We ran DFT-PBEsol on Y3PdAuAgIn3 (space group P3) and found that its DOS within ~0.4 eV of EF is 0.452 states/eV per atom.

When the (010) face of NiSnSb (space group Pmn21) (d_slab = 10.9 Å) is calculated with DFT (LDA) (remark: doubtful), the DOS within ~0.2 eV of EF is 0.591 states/eV per atom.

We ran r2SCAN+rVV10 on the neutral point defect V_Sr in SrIn5 (space group F-43m) (In-rich limit, 24-atom supercell) and found that its ΔEf is 0.99 eV.

We ran DFT-PBEsol on the (110) surface of V2MoMn (space group Fm-3m) (6.2 Å film) and found that its work function Φ is 4.83 eV.

We ran hybrid DFT (HSE06) on P substituting for S (site 3 of 3) in CsAgTeS3 (space group P21/c) (1 in 12) (remark: doubtful: it includes the strain energy of another functional's geometry) and found that its energy of substitution is 1.86 eV.

When Sb substituting for Ta in Ta4N5 (space group I4/m) (1 in 16) is calculated with PET-OMat-S (machine-learned potential), the energy of substitution is 5.95 eV.

When the neutral point defect In_Ga (site 1 of 3) in In3Ga3Al2As8 (space group R3m) (64-atom cell, μi = μi(pure element)) is calculated with r2SCAN+D3(BJ)-ATM, the ΔEf is 0.13 eV.

When LaTa2Ge2C (space group P4/mmm) is calculated with DFT (r2SCAN), the V/N is 18.2 Å³ per atom.